Within transition-state theory on rev-vdW-DF2//r2SCAN+rVV10, the reaction HfI4 → HfI3* + I* at a full inhibitor layer of acetic acid (bound by AcOH → C2H3O2* + ½ H2; 7.6 per nm²), less one molecule per cell, on bare (0001) face of ruthenium (in-plane cell area 1.57 nm², pressure of the gas 10 Pa) (remark: not checked against measurements; from a constrained structure, not a true saddle; the top may be a constrained point on the way into the layer; with estimated vibrations) is found to have an Arrhenius activation energy of the reaction from the adsorbed state at 250 °C of 0.76 eV, a log10 of the rate constant from the adsorbed state in s⁻¹ at 250 °C of 6.1, a log10 of the reverse rate constant in s⁻¹ at 250 °C of -7.3 and a log10 of the reactive sticking coefficient at 250 °C of -8.9.
Within transition-state theory on r2SCAN+rVV10, the reaction Ru(dmbd)(CO)3 → C9H9O3Ru* + H* (by C-H scission, on the surface's metal atoms; Ru(dmbd)(CO)3 = tricarbonyl(2,3-dimethylbutadiene)ruthenium) on Mo(110) with a (2×1) array of threefold-coordinated O adatoms at a coverage of 0.5 ML (in-plane cell area 1.12 nm², pressure of the gas 10 Pa) (remark: this method missed its lab check on sticking probabilities; includes a rearrangement of the surface; with estimated vibrations) is found to have an Arrhenius activation energy of the reaction from the adsorbed state at 250 °C of 1.80 eV, a log10 of the first-order pre-exponential factor for reaction of the adsorbed species in s⁻¹ at 250 °C of 13.2 and a log10 of the rate constant from the adsorbed state in s⁻¹ at 250 °C of -4.1.